Relaxed structures from a DFT study of Se on As's site next to a vacancy of Ga in GaAs (F-43m)

They can include metastable forms and reference structures, such as a clean host or a free molecule. Learned potentials proposed many of the starting structures, and made any amorphous part.

A periodic cell (As127Ga127Se), relaxed in HSE06:
255
Lattice="-11.3671 11.3671 11.3671 11.3671 -11.3671 11.3671 11.3671 11.3671 -11.3671" pbc="T T T"
Ga 11.367 8.524 -8.526
As 7.108 7.109 -7.106
As 12.788 7.103 -7.105
As 9.947 9.947 -7.105
Ga 5.692 5.692 -5.68
Ga 11.366 5.685 -5.681
Ga 8.528 8.528 -5.681
Ga 5.685 11.367 -5.681
As 7.105 4.264 -4.263
As 12.787 4.267 -4.258
As 4.263 7.106 -4.263
As 9.946 7.106 -4.259
As 15.63 7.101 -4.261
As 7.106 9.947 -4.259
As 12.787 9.944 -4.261
As 4.266 12.787 -4.258
As 9.944 12.787 -4.261
As 7.101 15.631 -4.261
Ga 11.364 2.849 -2.835
Ga 8.525 5.686 -2.836
Ga 14.205 5.69 -2.834
Ga 5.686 8.525 -2.836
Ga 11.364 8.529 -2.835
Ga 2.849 11.365 -2.835
Ga 8.528 11.365 -2.835
Ga 5.689 14.206 -2.834
As 1.42 1.421 -1.417
As 12.785 1.422 -1.421
As 4.261 4.262 -1.424
As 9.947 4.274 -1.41
As 15.629 4.263 -1.421
As 7.107 7.108 -1.416
As 12.786 7.114 -1.408
As 4.273 9.948 -1.41
As 9.947 9.947 -1.41
As 1.421 12.785 -1.421
As 7.114 12.787 -1.408
As 4.263 15.629 -1.421
Ga 11.363 0.002 0
Ga 2.843 2.843 0.001
Ga 8.52 2.846 -0.003
Ga 14.205 2.843 0
Ga 19.893 2.836 -0.007
Ga 5.684 5.685 -0.001
Ga 11.361 5.704 0.022
Ga 2.845 8.521 -0.003
Ga 8.525 8.526 0.018
Ga 0.001 11.364 0
Ga 5.704 11.362 0.022
Ga 2.843 14.205 0
Ga 2.836 19.893 -0.007
As 12.785 -1.42 1.42
As 18.469 -1.42 1.421
As 4.262 1.421 1.42
As 9.942 1.423 1.418
As 15.627 1.422 1.419
As 21.312 1.419 1.418
As 1.421 4.263 1.42
As 7.105 4.265 1.421
As 12.785 4.264 1.421
As 18.47 4.261 1.416
As 4.265 7.105 1.421
As 15.623 7.106 1.424
As 1.422 9.942 1.418
As -1.42 12.786 1.42
As 4.264 12.785 1.421
As 1.421 15.628 1.419
As 7.106 15.624 1.424
As -1.421 18.47 1.421
As 4.261 18.471 1.416
As 1.419 21.313 1.418
As 9.954 7.134 1.452
As 7.134 9.955 1.452
As 12.761 9.953 1.459
As 9.953 12.762 1.459
Ga 11.364 -2.84 2.84
Ga 17.05 -2.838 2.843
Ga 2.841 -0.002 2.839
Ga 8.521 0.002 2.838
Ga 14.206 0 2.842
Ga 19.891 0 2.841
Ga -0.002 2.842 2.84
Ga 5.684 2.845 2.841
Ga 11.362 2.845 2.843
Ga 17.049 2.842 2.84
Ga 2.844 5.685 2.841
Ga 8.523 5.696 2.841
Ga 14.197 5.689 2.845
Ga 0.001 8.522 2.838
Ga 5.695 8.524 2.841
Ga -2.841 11.365 2.84
Ga 2.845 11.363 2.843
Ga -0.001 14.207 2.842
Ga 5.688 14.197 2.845
Ga 2.841 17.049 2.84
Ga -2.839 17.051 2.843
Ga 11.285 8.611 2.945
Ga 8.61 11.286 2.945
As 12.765 7.111 4.25
As 7.11 12.766 4.25
As 12.787 -4.26 4.261
As 4.263 -1.424 4.26
As 9.943 -1.42 4.261
As 15.629 -1.419 4.264
As 1.42 1.421 4.261
As 7.103 1.421 4.261
As 12.787 1.422 4.262
As 18.47 1.421 4.262
As -1.425 4.264 4.26
As 4.264 4.265 4.262
As 9.945 4.268 4.262
As 15.625 4.264 4.26
As 1.42 7.104 4.261
As 7.113 7.113 4.268
As -1.421 9.943 4.261
As 4.267 9.946 4.262
As -4.261 12.787 4.261
As 1.421 12.787 4.262
As -1.42 15.629 4.264
As 4.263 15.626 4.26
As 10.109 10.11 4.495
Ga 8.58 8.581 5.613
Ga 2.841 -2.843 5.683
Ga 8.522 -2.843 5.682
Ga 14.208 -2.84 5.684
Ga 0 0.001 5.683
Ga 5.682 -0.001 5.681
Ga 11.367 0 5.684
Ga -2.844 2.842 5.683
Ga 2.842 2.843 5.68
Ga 8.527 2.845 5.679
Ga 14.21 2.84 5.686
Ga -0.001 5.683 5.681
Ga 5.691 5.691 5.679
Ga 11.365 5.691 5.69
Ga 17.045 5.685 5.679
Ga -2.843 8.523 5.682
Ga 2.844 8.527 5.679
Ga 14.177 8.526 5.666
Ga 0 11.368 5.684
Ga 5.69 11.366 5.69
Ga -2.841 14.209 5.684
Ga 2.84 14.211 5.686
Ga 8.525 14.178 5.666
Ga 5.684 17.045 5.679
As 9.945 -4.264 7.101
As 7.101 -1.423 7.105
As 12.79 -1.42 7.107
As 4.26 1.419 7.102
As 9.945 1.421 7.103
As 1.418 4.261 7.102
As 7.102 4.26 7.101
As 12.787 4.26 7.102
As -1.423 7.101 7.105
As 4.259 7.102 7.101
As 9.919 7.102 7.089
As 15.619 7.111 7.101
As -4.264 9.946 7.101
As 1.42 9.946 7.103
As 7.101 9.92 7.089
As 12.771 9.917 7.121
As -1.421 12.79 7.107
As 4.259 12.787 7.102
As 9.916 12.773 7.122
As 7.11 15.62 7.101
Ga 8.525 -5.688 8.519
Ga 14.21 -5.692 8.515
Ga 5.679 -2.842 8.528
Ga 11.367 -2.843 8.523
Ga 2.841 0 8.525
Ga 8.525 -0.001 8.523
Ga -0.001 2.841 8.525
Ga 5.684 2.84 8.519
Ga 11.368 2.84 8.525
Ga -2.843 5.679 8.528
Ga 2.839 5.684 8.519
Ga 8.523 5.681 8.518
Ga 14.205 5.681 8.521
Ga -5.689 8.526 8.519
Ga -0.002 8.526 8.523
Ga 5.681 8.523 8.518
Ga 11.333 8.507 8.516
Ga 8.507 11.333 8.516
Ga -2.844 11.367 8.523
Ga 2.839 11.369 8.525
Ga -5.693 14.211 8.515
Ga 5.681 14.206 8.521
As 9.946 -7.115 9.932
As 7.103 -4.266 9.944
As 12.789 -4.269 9.938
As 9.945 -1.422 9.945
As 1.419 1.42 9.945
As 7.104 1.421 9.944
As 4.266 4.266 9.937
As 9.945 4.261 9.942
As -4.267 7.104 9.944
As 1.42 7.104 9.944
As 7.101 7.102 9.942
As 12.785 7.102 9.942
As -7.116 9.947 9.931
As -1.423 9.946 9.945
As 4.26 9.945 9.942
As 9.935 9.936 9.95
As -4.269 12.79 9.938
As 7.101 12.786 9.942
As 4.255 -1.422 9.953
As -1.423 4.256 9.953
Ga 5.679 -5.681 11.367
Ga 11.37 -5.69 11.359
Ga 2.827 -2.825 11.392
Ga 8.524 -2.844 11.364
Ga 0.003 0.004 11.378
Ga 5.684 -0.003 11.363
Ga -2.826 2.828 11.392
Ga 2.845 2.846 11.35
Ga 8.529 2.84 11.363
Ga -5.682 5.68 11.367
Ga -0.003 5.685 11.363
Ga 5.684 5.685 11.363
Ga 11.362 5.679 11.366
Ga -2.845 8.525 11.364
Ga 2.839 8.529 11.363
Ga 8.518 8.519 11.37
Ga -5.69 11.371 11.359
Ga 5.679 11.363 11.366
Ga 11.36 11.361 11.361
As 9.945 -4.267 12.782
As 7.102 -1.422 12.787
As 4.271 1.438 12.778
As 1.437 4.271 12.778
As 7.112 4.266 12.781
As -1.422 7.103 12.787
As 4.266 7.112 12.781
As -4.268 9.945 12.782
Ga 8.52 -5.682 14.205
Ga 5.67 -2.833 14.208
Ga 2.849 0.026 14.187
Ga 0.025 2.849 14.187
Ga 5.699 2.846 14.201
Ga -2.833 5.671 14.208
Ga 2.845 5.699 14.201
Ga -5.683 8.521 14.205
As 7.096 -4.257 15.626
As 4.243 -1.405 15.631
As -1.405 4.243 15.631
As 4.282 4.282 15.608
As -4.258 7.097 15.626
Se 1.395 1.396 15.676
Ga 5.683 -0.001 17.046
Ga 2.868 2.869 17.014
Ga -0.002 5.684 17.046
As 4.25 1.422 18.45
As 1.422 4.25 18.45
Ga 2.816 0.011 19.871
Ga 0.01 2.817 19.871

A periodic cell (As127Ga127Se, net moment 2 μB), relaxed in HSE06:
255
Lattice="-11.3671 11.3671 11.3671 11.3671 -11.3671 11.3671 11.3671 11.3671 -11.3671" pbc="T T T"
Ga 11.369 8.526 -8.525
Ga 8.525 11.37 -8.525
As 7.107 7.108 -7.104
As 12.789 7.103 -7.103
As 9.947 9.948 -7.104
As 7.103 12.789 -7.103
Ga 5.689 5.69 -5.681
Ga 11.368 5.684 -5.68
Ga 8.527 8.528 -5.681
Ga 5.683 11.368 -5.68
As 7.101 4.261 -4.261
As 12.788 4.266 -4.258
As 4.261 7.102 -4.261
As 9.945 7.105 -4.259
As 7.104 9.946 -4.259
As 4.265 12.789 -4.258
Ga 11.367 2.847 -2.835
Ga 8.524 5.684 -2.837
Ga 14.21 5.687 -2.835
Ga 5.684 8.524 -2.837
Ga 11.366 8.526 -2.838
Ga 2.847 11.367 -2.835
Ga 8.526 11.367 -2.838
Ga 5.686 14.211 -2.835
As 12.786 1.422 -1.419
As 4.259 4.26 -1.423
As 9.946 4.272 -1.411
As 15.633 4.262 -1.421
As 7.107 7.107 -1.414
As 12.789 7.113 -1.411
As 4.272 9.946 -1.41
As 9.948 9.948 -1.415
As 1.421 12.787 -1.419
As 7.112 12.79 -1.411
As 4.261 15.633 -1.421
Ga 11.364 0.001 0
Ga 2.837 2.838 -0.003
Ga 8.519 2.844 -0.002
Ga 14.209 2.843 0
Ga 19.894 2.838 -0.007
Ga 5.683 5.683 -0.001
Ga 11.368 5.699 0.018
Ga 2.843 8.52 -0.002
Ga 8.529 8.53 0.013
Ga 0.001 11.365 0
Ga 5.698 11.368 0.018
Ga 2.842 14.21 0
Ga 2.837 19.895 -0.007
As 1.42 -1.42 1.42
As 12.785 -1.419 1.422
As 18.471 -1.419 1.424
As -1.421 1.42 1.42
As 4.26 1.421 1.42
As 9.941 1.422 1.419
As 15.631 1.422 1.42
As 1.42 4.261 1.42
As 7.105 4.266 1.422
As 12.787 4.264 1.424
As 4.266 7.105 1.422
As 9.952 7.13 1.448
As 1.421 9.942 1.419
As 7.13 9.952 1.448
As -1.42 12.786 1.422
As 4.264 12.788 1.424
As 1.421 15.632 1.42
As -1.42 18.472 1.424
Ga 11.365 -2.84 2.842
Ga 17.052 -2.836 2.844
Ga 2.841 -0.003 2.841
Ga 8.519 0 2.837
Ga 14.209 0.001 2.842
Ga -0.004 2.842 2.841
Ga 5.683 2.843 2.841
Ga 11.363 2.843 2.842
Ga 17.05 2.843 2.841
Ga 2.842 5.684 2.841
Ga 8.527 5.692 2.847
Ga 14.204 5.688 2.847
Ga -0.001 8.52 2.837
Ga 5.691 8.527 2.847
Ga -2.841 11.366 2.842
Ga 2.843 11.364 2.843
Ga 0.001 14.209 2.842
Ga 5.687 14.205 2.846
Ga -2.837 17.053 2.844
Ga 2.842 17.051 2.841
Ga 11.349 8.574 2.912
Ga 8.574 11.349 2.912
As 12.787 -4.261 4.263
As 4.265 -1.425 4.262
As 9.942 -1.421 4.261
As 15.629 -1.419 4.265
As 1.421 1.421 4.262
As 7.103 1.42 4.262
As 12.788 1.422 4.263
As -1.426 4.266 4.262
As 4.264 4.265 4.262
As 9.946 4.265 4.264
As 15.627 4.264 4.263
As 1.419 7.103 4.262
As 7.111 7.111 4.268
As 12.783 7.107 4.267
As -1.421 9.943 4.261
As 4.264 9.947 4.264
As -4.261 12.788 4.263
As 1.422 12.788 4.263
As 7.106 12.784 4.267
As -1.42 15.629 4.265
As 4.264 15.628 4.263
As 10.017 10.018 4.4
Ga 2.847 -2.847 5.684
Ga 8.526 -2.845 5.684
Ga 14.209 -2.84 5.686
Ga 0 0.001 5.684
Ga 5.683 -0.002 5.683
Ga 11.367 0 5.683
Ga -2.848 2.847 5.684
Ga 2.842 2.842 5.683
Ga 8.525 2.842 5.681
Ga 14.208 2.843 5.687
Ga -0.003 5.684 5.683
Ga 5.687 5.688 5.685
Ga 11.36 5.691 5.691
Ga -2.846 8.526 5.684
Ga 2.842 8.526 5.682
Ga 8.546 8.547 5.683
Ga 14.139 8.574 5.702
Ga 0 11.368 5.683
Ga 5.69 11.36 5.691
Ga 8.573 14.14 5.701
Ga -2.841 14.209 5.686
Ga 2.843 14.209 5.687
As 12.651 10.017 7.034
As 10.016 12.653 7.035
As 4.271 -4.272 7.105
As 9.948 -4.267 7.103
As 1.422 -1.424 7.105
As 7.104 -1.423 7.105
As 12.789 -1.421 7.108
As -1.425 1.423 7.105
As 4.262 1.419 7.103
As 9.947 1.421 7.104
As -4.273 4.272 7.105
As 1.418 4.262 7.103
As 7.104 4.261 7.104
As 12.787 4.265 7.105
As -1.424 7.104 7.105
As 4.26 7.105 7.104
As 9.936 7.101 7.115
As -4.268 9.948 7.103
As 1.42 9.947 7.104
As 7.1 9.937 7.114
As -1.421 12.79 7.108
As 4.264 12.787 7.105
Ga 8.529 -5.696 8.522
Ga 14.204 -5.7 8.513
Ga 5.684 -2.846 8.527
Ga 11.366 -2.845 8.525
Ga 2.842 -0.002 8.525
Ga 8.527 -0.002 8.524
Ga -0.002 2.842 8.525
Ga 5.685 2.84 8.521
Ga 11.369 2.842 8.525
Ga -2.846 5.684 8.527
Ga 2.839 5.685 8.521
Ga 8.523 5.681 8.527
Ga 14.204 5.691 8.524
Ga -5.697 8.53 8.522
Ga -0.002 8.528 8.524
Ga 5.68 8.524 8.527
Ga 11.368 8.546 8.505
Ga -2.846 11.367 8.525
Ga 2.842 11.37 8.525
Ga 8.546 11.368 8.505
Ga -5.701 14.204 8.513
Ga 5.691 14.205 8.524
As 9.952 -7.131 9.921
As 7.107 -4.269 9.944
As 12.789 -4.272 9.938
As 4.26 -1.422 9.95
As 9.945 -1.423 9.947
As 1.42 1.421 9.945
As 7.107 1.421 9.944
As -1.423 4.261 9.95
As 4.267 4.268 9.938
As 9.947 4.261 9.947
As -4.269 7.107 9.944
As 1.421 7.108 9.944
As 7.103 7.104 9.948
As 12.783 7.111 9.94
As -1.424 9.946 9.947
As 4.26 9.948 9.947
As -7.132 9.952 9.921
As -4.273 12.79 9.938
As 7.11 12.784 9.94
As 9.936 9.937 9.951
Ga 5.682 -5.682 11.368
Ga 11.368 -5.7 11.352
Ga 2.836 -2.829 11.384
Ga 8.524 -2.846 11.367
Ga 0.002 0.003 11.373
Ga 5.689 -0.002 11.362
Ga -2.83 2.837 11.384
Ga 2.847 2.848 11.35
Ga 8.53 2.84 11.366
Ga -5.683 5.683 11.368
Ga -0.003 5.69 11.362
Ga 5.685 5.686 11.365
Ga 11.365 5.687 11.364
Ga -2.846 8.524 11.367
Ga 2.839 8.531 11.366
Ga 8.523 8.524 11.371
Ga -5.701 11.368 11.352
Ga 5.687 11.366 11.364
Ga 11.36 11.36 11.36
As 7.105 -7.105 12.785
As 4.259 -4.26 12.792
As 9.946 -4.272 12.779
As 1.411 -1.405 12.815
As 7.101 -1.422 12.79
As -1.405 1.412 12.815
As 4.277 1.441 12.773
As -4.261 4.26 12.792
As 1.441 4.278 12.773
As 7.113 4.268 12.783
As -7.106 7.105 12.785
As -1.423 7.102 12.79
As 4.267 7.114 12.783
As -4.273 9.946 12.779
Ga 8.519 -5.68 14.208
Ga 5.666 -2.829 14.214
Ga 2.863 0.033 14.188
Ga 5.701 2.848 14.203
Ga 0.032 2.863 14.188
Ga -2.83 5.667 14.214
Ga 2.847 5.701 14.203
Ga -5.681 8.52 14.208
As 7.094 -4.254 15.629
As 4.236 -1.405 15.639
As -1.405 4.237 15.639
As 4.278 4.278 15.61
As -4.255 7.095 15.629
Se 1.394 1.394 15.657
Ga 5.678 0.003 17.048
Ga 2.863 2.864 17.019
Ga 0.002 5.679 17.048
Ga 5.666 -5.668 17.05
Ga -5.669 5.667 17.05
As 4.236 -4.237 18.466
As 4.236 1.412 18.456
As -4.238 4.236 18.466
As 1.411 4.237 18.456
Ga 2.772 -0.017 19.844
Ga -0.018 2.773 19.845
As 1.416 1.417 21.311

A periodic cell (As127Ga127Se, charge -1, net moment 1 μB), relaxed in r2SCAN:
255
Lattice="-11.3357 11.3357 11.3357 11.3357 -11.3357 11.3357 11.3357 11.3357 -11.3357" pbc="T T T"
Ga 11.332 8.503 -8.499
Ga 8.5 11.336 -8.501
As 12.752 7.087 -7.083
As 9.914 9.918 -7.082
As 7.086 12.754 -7.083
Ga 11.333 5.67 -5.668
Ga 8.492 8.497 -5.667
Ga 5.665 11.335 -5.668
Ga 11.328 11.338 -5.658
Ga 5.675 16.994 -5.663
As 12.755 4.254 -4.251
As 9.917 7.085 -4.251
As 7.081 9.918 -4.251
As 4.251 12.754 -4.249
As 4.257 18.411 -4.245
Ga 5.671 2.836 -2.831
Ga 11.338 2.837 -2.835
Ga 8.497 5.668 -2.837
Ga 14.171 5.675 -2.831
Ga 5.663 8.498 -2.838
Ga 11.325 8.509 -2.825
Ga 8.494 11.332 -2.821
Ga 5.677 14.159 -2.823
Ga 2.839 16.995 -2.827
As 7.086 1.417 -1.416
As 15.6 4.25 -1.431
As 4.245 4.251 -1.422
As 9.918 4.253 -1.418
As 7.081 7.082 -1.42
As 12.752 7.094 -1.411
As 4.249 9.918 -1.42
As 9.919 9.923 -1.407
As 1.417 12.755 -1.415
As 7.096 12.759 -1.404
As 4.258 15.584 -1.412
As 1.419 18.417 -1.415
Ga 0 0 -0.001
Ga 5.668 0.001 0.005
Ga 2.831 2.835 -0.001
Ga 8.502 2.836 0.001
Ga 14.177 2.834 -0.009
Ga 5.664 5.668 -0.004
Ga 11.334 5.673 0.001
Ga 2.834 8.498 -0.008
Ga 8.495 8.508 -0.006
Ga 0 11.336 -0.001
Ga 5.679 11.332 -0.006
Ga 2.842 14.167 0.004
Ga -0.001 17.002 0.002
Ga 11.223 11.413 0.069
Ga 8.574 14.081 0.074
As 1.416 -1.417 1.418
As 7.083 -1.416 1.418
As 18.418 -1.417 1.415
As 4.248 1.419 1.419
As 9.917 1.416 1.417
As 15.59 1.417 1.412
As 1.414 4.252 1.416
As 7.083 4.253 1.417
As 12.754 4.25 1.412
As 4.25 7.085 1.416
As 9.919 7.091 1.417
As 1.42 9.919 1.414
As 7.093 9.923 1.418
As 4.263 12.754 1.416
As 1.419 15.587 1.418
Ga 8.57 11.411 2.721
Ga 2.831 0.001 2.838
Ga 8.499 -0.002 2.838
Ga 14.168 -0.003 2.828
Ga -0.001 2.834 2.836
Ga 5.665 2.838 2.836
Ga 11.334 2.833 2.834
Ga 17.006 2.833 2.833
Ga -2.832 5.666 2.834
Ga 2.834 5.67 2.832
Ga 8.503 5.673 2.832
Ga 14.171 5.665 2.833
Ga 0.003 8.503 2.832
Ga 5.676 8.509 2.824
Ga 11.34 8.512 2.837
Ga -2.835 11.335 2.834
Ga 2.844 11.339 2.828
Ga 0.002 14.169 2.834
Ga 5.696 14.176 2.828
Ga 2.839 17.004 2.838
As 9.916 -1.419 4.25
As 12.75 1.415 4.25
As 12.752 7.08 4.249
As 4.26 9.922 4.249
As 9.919 9.95 4.22
As 7.119 12.748 4.222
As 1.422 12.753 4.249
As -1.418 15.588 4.248
As 4.259 15.585 4.246
As 12.754 -4.247 4.252
As 4.25 -1.418 4.253
As 15.585 -1.414 4.25
As 1.414 1.417 4.256
As 7.079 1.418 4.254
As 15.588 4.248 4.251
As -1.416 4.251 4.254
As 4.25 4.255 4.254
As 9.913 4.25 4.254
As -4.248 7.081 4.253
As 1.418 7.087 4.252
As 7.09 7.093 4.251
As -1.415 9.918 4.251
Ga 5.693 11.352 5.645
Ga 2.831 -2.83 5.674
Ga 8.498 -2.84 5.667
Ga 14.16 -2.834 5.66
Ga 5.659 0.003 5.676
Ga 11.328 -0.002 5.667
Ga -2.831 2.831 5.677
Ga 2.829 2.84 5.676
Ga 8.492 2.835 5.676
Ga 14.169 2.83 5.669
Ga 0.003 5.668 5.674
Ga 5.67 5.675 5.67
Ga 11.335 5.666 5.669
Ga -2.827 8.497 5.672
Ga 2.84 8.506 5.666
Ga 8.52 8.523 5.651
Ga 14.175 8.483 5.673
Ga -5.656 11.33 5.671
Ga 0.004 11.336 5.667
Ga 11.357 11.311 5.673
Ga -2.835 14.17 5.666
Ga 2.842 14.175 5.664
As 4.254 -4.252 7.083
As 9.924 -4.254 7.074
As 15.58 -4.251 7.079
As 1.413 -1.413 7.094
As 7.08 -1.416 7.087
As 12.75 -1.413 7.084
As -1.419 1.418 7.097
As 4.238 1.417 7.096
As 9.912 1.417 7.09
As -4.247 4.249 7.093
As 1.411 4.249 7.094
As 12.752 4.249 7.086
As 7.07 4.25 7.098
As -1.417 7.08 7.092
As 4.249 7.084 7.089
As 9.916 7.088 7.08
As -4.245 9.914 7.089
As 1.419 9.917 7.086
As 7.091 9.924 7.075
As -7.074 12.739 7.094
As -1.415 12.755 7.083
As 4.262 12.753 7.073
As -4.256 15.587 7.079
Ga 8.504 -5.67 8.482
Ga 14.161 -5.68 8.48
Ga 5.661 -2.83 8.506
Ga 11.333 -2.837 8.493
Ga 2.81 0.016 8.527
Ga 8.491 0.001 8.508
Ga 14.168 0 8.501
Ga -0.008 2.84 8.53
Ga 5.639 2.837 8.525
Ga 11.333 2.833 8.504
Ga -2.821 5.652 8.523
Ga 2.827 5.667 8.515
Ga 8.497 5.671 8.501
Ga -5.661 8.494 8.509
Ga 0.003 8.495 8.509
Ga 5.672 8.506 8.495
Ga 11.335 8.495 8.504
Ga -8.498 11.33 8.512
Ga -2.829 11.336 8.503
Ga 2.842 11.339 8.495
Ga 8.519 11.345 8.476
Ga 5.691 14.172 8.474
As 12.752 -9.918 9.917
As 9.921 -7.086 9.908
As 7.086 -4.253 9.912
As 12.752 -4.257 9.909
As 4.24 -1.412 9.925
As 9.916 -1.417 9.918
As 7.069 1.418 9.93
As 9.914 4.252 9.92
As -4.247 7.081 9.923
As 1.407 7.076 9.931
As 7.078 7.083 9.92
As -7.08 9.914 9.924
As -1.417 9.92 9.918
As 4.252 9.919 9.915
As 9.919 9.922 9.912
As 1.42 12.753 9.914
As 7.096 12.753 9.904
As 1.387 1.413 9.954
As -1.425 4.243 9.95
As 4.209 4.24 9.956
Ga 8.505 -8.499 11.328
Ga 5.667 -5.666 11.331
Ga 11.333 -5.668 11.328
Ga 8.497 -2.833 11.333
Ga 8.493 2.836 11.339
Ga -5.648 5.652 11.35
Ga 5.648 5.666 11.337
Ga -8.498 8.497 11.342
Ga -2.829 8.499 11.341
Ga 2.832 8.495 11.333
Ga 8.498 8.504 11.331
Ga 0.003 11.334 11.335
Ga 5.674 11.337 11.326
Ga 2.817 -2.813 11.355
Ga 5.641 0.009 11.352
Ga 2.724 2.872 11.416
Ga 0.028 5.626 11.387
As 7.085 -7.084 12.749
As 4.246 -4.248 12.75
As -4.221 4.242 12.745
As -1.424 7.083 12.747
As 9.917 -9.918 12.751
As 9.918 -4.25 12.75
As 1.386 -1.385 12.753
As 7.078 -1.414 12.753
As 4.214 1.432 12.768
As 9.917 1.418 12.752
As 7.074 4.25 12.754
As -7.079 7.08 12.753
As 4.24 7.082 12.757
As 9.915 7.087 12.752
As 1.415 9.916 12.751
As -1.254 1.59 12.918
As 1.266 4.18 12.899
Ga 2.765 5.641 14.119
Ga 5.671 -2.841 14.169
Ga 2.84 -0.024 14.19
Ga 5.652 2.833 14.175
Ga -2.785 5.626 14.197
Ga 8.494 5.668 14.167
Ga -5.662 8.496 14.173
Ga -0.006 8.488 14.166
Ga 5.658 8.499 14.167
As -1.272 4.18 15.436
As 4.259 -1.431 15.601
Se 1.389 1.449 15.559
As 7.084 1.418 15.585
As 4.22 4.251 15.568
As -4.239 7.076 15.578
As 7.074 7.079 15.586
Ga -2.754 2.871 16.894
Ga -0.048 5.64 16.936
Ga 2.851 2.818 17.019
Ga -5.655 5.666 16.998
Ga 5.646 5.655 16.994
As 1.432 -1.431 18.428
As -1.401 1.431 18.384
As -4.214 4.24 18.38
As 1.4 4.251 18.39
Ga 0.006 2.833 19.821
